Calculated properties

1. amorphous HfO2 with 6.7 OH/nm², reaction [C2H2N3]* + HfCl4 → Cl* + [C2H2N3]HfCl3* at a full inhibitor layer of 1,2,4-triazole (bound by triazole + OH* → C2H2N3* + H2O; 4.2 per nm²), 1.19 nm² cell, gas at 10 Pa: transition-state theory on ωB97M-V//r2SCAN+rVV10 (remark: not checked against measurements; from a constrained structure, not a true saddle; one patch of a glass that a learned potential made; the product can fall back, so it assumes a further step that takes 1 s; with estimated vibrations) log10 of the site-normalized net reaction rate in s⁻¹ at 150 °C, with competing channels neglected -0.2, log10 of the site-normalized net reaction rate in s⁻¹ at 250 °C, with competing channels neglected -0.1, log10 of the site-normalized net reaction rate in s⁻¹ at 350 °C, with competing channels neglected -1.8
2. wurtzite-phase ZnO(0001) hydroxylated to a coverage of 5.6 bridge-bonded OH per nm², reaction O-H* + MoF6 → O-MoF5* + HF (with that O pulled off the surface in the product's settled form), 1.08 nm² cell, gas at 10 Pa: transition-state theory on r2SCAN+rVV10 (remark: this method missed its lab check on sticking probabilities; the polar slab has an unscreened field; the saddle may be that of another motion) log10(k_rev/s⁻¹) at 250 °C 10.5, base-10 logarithm of the reactive sticking coefficient, 250 °C 0.0